| formula | symmetry | case | functional | remark | result |
|---|---|---|---|---|---|
| O-terminated TiN(111) (1 ML of O on the sites of the next N layer, with H on one third of the O atoms) | - | O atom (bonded to 2 O, and to Ti of the surface) of intact adsorbed O3, θ = 1.08 nm⁻² | PBEsol ΔSCF on r²SCAN+rVV10 geometries | its lab check passed, but had no case like this; an idealized termination; at best metastable, as a reacted form is lower; a bond of the surface opens | O 1s core-electron binding energy (CEBE) from EF on a scale anchored to one measured line 534.10 eV |
| β-Si3N4(0001) with 6.0 NH2 and 6.0 NH per nm² | - | band of the N-H stretch of weakly hydrogen-bonded NH2 bonded to Hf and Si (the higher in wavenumber of 2 such; one mode per cell) at the reacting site after the step N-HfCl3* + NH3 → N-HfCl2(NH2)* + HCl (earlier: HfCl4 binds at N-H and loses Cl as HCl), 1.5 nm² cell | r²SCAN+rVV10 | such values missed their lab check in r2SCAN+rVV10; the product may have lower forms | harmonic vibrational frequency 3517 cm-1; harmonic vibrational frequency upon H-to-D isotopic substitution 2580 cm-1 |
| hexagonal VN | P-6m2, #187 | vacancy-mediated migration of Co, substituting for N, as a complex with a vacant N site | optB86b-vdW on r²SCAN geometries | not checked against measurements; an upper bound; a lower path may be missing; activation energies built on it missed their lab check | migration barrier within the (001) plane 3.40 eV; highest saddle-point energy for solute jumps, relative to the most stable solute–vacancy pair 1.54 eV |
| orthorhombic Al3Pd5 | Pbam, #55 | r2SCAN-relaxed structure, c < a < b | r²SCAN | - | ρ₀λ product along a (constant mean free path approximation) 20.2 ×10⁻¹⁶ Ω m²; b-axis ρ₀λ figure of merit in the constant-mean-free-path approximation 17.8 ×10⁻¹⁶ Ω m²; (ρ₀λ)_c, constant mean free path 15.1 ×10⁻¹⁶ Ω m²; ρ×λ figure of merit (constant mean free path, from the isotropic average of the conductivity tensor) 17.4 ×10⁻¹⁶ Ω m² |
| bilayer of α-In2Se3-type In2S3 (fourfold side down) on α-In2Se3-type In2S3 (fourfold side up) sliding from AcBbA BcCaB to AcBbA CaAbC stacking | - | sites labeled bottom to top, uppercase for anions and lowercase for cations | optB86b-vdW | the same calculation in r2SCAN+rVV10 missed its lab check; a layer's own planes slip at some shifts, so it may keep its form only by symmetry; sensitive to the choice of valence shells | domain wall width w_shear (FK model) 3.54 nm |
| cubic zinc-blende AlN with 50% of the cations substituted by In | - | 0 GPa, Al24In24N48 quasirandom supercell, single configuration | HSE06 on r²SCAN+rVV10 geometries | not checked against measurements | VBM position with the wurtzite VBM as zero, anion-aligned 0.00 eV; lowest unoccupied level relative to that of the wurtzite phase, aligned at the anions -0.17 eV |
| polar-face SiO2/4H-SiC interface model 3 | - | Si atom (bonded to 4 C at 1.85 to 1.90 Å; 1.8 Å from the defect's centre; 1.3 Å into the 4H-SiC from the interface at the C face (000-1) of 4H-SiC) at a C dangling bond (backed by three Si) (charge 0; spin moment 1 μB; 0.9 Å into the 4H-SiC from the interface at the C face (000-1) of 4H-SiC) in a stack | HSE06 ΔSCF | atoms' shifts narrowly missed their lab check; one small model of the interface; the mean of any spin-split line; the frozen core made Si's shifts 12% too large in test molecules | Si 2p XPS chemical shift from the mean binding energy in the defect-free 4H-SiC interior 0.15 eV |
| layered hexagonal Zn0.67Mg0.33O with Y donors on 8.33% of the cation sublattice and compensating metal-site vacancies on 4.17% of it, flat layers imposed | - | 0 GPa, Zn26Mg16Y4O48 quasirandom supercell, single configuration | r²SCAN | not checked against measurements | energy relative to the wurtzite phase 49.2 meV per formula unit |
| monoclinic Ga2O3 | - | Ga vacancy, charge +2, spin 3/2, on the Ga site with 4 O at a mean 1.84 Å, about C1 symmetry, nucleus: O with 1 O at 1.31 Å and 2 Ga at 2.01 to 2.22 Å, 5.48 Å from the atom with the most spin | HSE | a lower, rearranged state exists; the state is in doubt; the ground state is unsure | isotropic hyperfine interaction with the oxygen-17 nucleus -12.1 MHz; axial component of the ¹⁷O hyperfine tensor, (A∥ − A_iso)/2 -20.9 MHz; ¹⁷O nuclear quadrupole coupling e²Qq/h -13.6 MHz; EFG asymmetry (Vxx − Vyy)/Vzz 0.43; local spin population from Voronoi analysis 0.346 electrons; integrated s spin density inside the atomic PAW sphere 0.006 electrons |
| gas-phase ligand exchange Ir(EtCp)(cod) + Al(CH3)3 → Ir(CH3)(cod) + Al(EtCp)(CH3)2 | - | cod: 1,5-cyclooctadiene | ωB97X-D3(BJ) | - | ΔS_rxn at 298 K and 1 bar 25.3 J/(mol K); zero-point energy difference (products minus reactants) -0.6 kJ/mol |
| the aqueous cleavage of the Si-N bond of SiH3-NHSiH3 (a cluster model of hydrogen-rich nitride or polysilazane) by water | - | 3 further explicit waters, in pure water, associative path | PBE0-D3(BJ)/SMD//B3LYP-D4 | this method missed its lab check; ωB97M-V's Si-N barriers are far below those from measured etch rates | Gibbs energy of activation at 25 °C taken as the largest increase from the reactants or any preceding minimum 90.0 kJ/mol; log10 of the per-bond transition state theory rate in s⁻¹ at 25 °C in pure H2O -3.0 |
| α-cristobalite SiO2(101) with 4.9 single silanols per nm² | - | etch step (*CH2)(*O)2SiF + HF(g) + H2O(g) → (*O)2SiF2 + *CH3 + H2O(g) (HF breaking the Si-C back bond, with H2O as the proton's relay; CH2 in place of one of the site's O neighbours), 1.63 nm² cell | r²SCAN+rVV10 | - | lower limit of the imaginary vibrational frequency at the transition state 550 cm-1 |
| aqueous cleavage of the Si-O bond of SiF3-OSi(CH3)3 (a cluster model of a silylated oxide or low-k film) by acid hydrolysis with H3O⁺ | - | microsolvated by 3 extra waters, 1 mol/L etchant, associative route | ωB97M-V/SMD//B3LYP-D4 | this method missed its lab check; the change with temperature is unreliable | Gibbs energy of activation at 80 °C taken as the largest increase from the reactants or any preceding minimum 88.5 kJ/mol; base-10 logarithm of the per-bond Eyring rate in s⁻¹ at 80 °C and an etchant concentration of 1 mol L⁻¹ -0.2; Gibbs energy of activation at 160 °C taken as the largest increase from the reactants or any preceding minimum 107.1 kJ/mol; base-10 logarithm of the per-bond Eyring rate in s⁻¹ at 160 °C and an etchant concentration of 1 mol L⁻¹ 0.0 |
| alpha-GeSe | Pnma, #62 | interstitial H | r²SCAN+rVV10 with HSE06 band edges | - | E(1−/1+) - E_VBM 0.88 eV; E_CBM - E(1−/1+) 0.48 eV |
| Pca2_1 HfO2:Si with 3.12% Si on the cation sublattice and 1.56% uncompensated O vacancies on the O sublattice | - | stress-free, single Hf31SiO63 special quasirandom structure, collective polarization reversal through the nonpolar tetragonal intermediate | GGA-PBEsol | not checked against measurements | energy barrier to polarisation reversal, ΔEb 54.7 meV per formula unit; energy of the switched state referenced to the as-built state, dopants staying on the same sites 12.9 meV per formula unit; c-axis spontaneous polarization, half the polarization change on switching 50.9 μC/cm2 |
| gas-phase reaction HF + cyclo[OSiH2OSiH2OSiH2OSiH2] → HOSiH2OSiH2OSiH2OSiH2F | - | second reactant: a molecular model of a siloxane ring of four Si; surface modeled: silica | transition-state theory with Eckart tunneling on ωB97M-V//ωB97X-D3(BJ) | not checked against measurements | log10 of the high-pressure-limit rate constant (cm³ molecule⁻¹ s⁻¹) at 100 °C -22.7; log10 of the high-pressure-limit rate constant (cm³ molecule⁻¹ s⁻¹) at 200 °C -20.6; log10 of the high-pressure-limit rate constant (cm³ molecule⁻¹ s⁻¹) at 300 °C -19.3; log10 of the high-pressure-limit rate constant (cm³ molecule⁻¹ s⁻¹) at 400 °C -18.3 |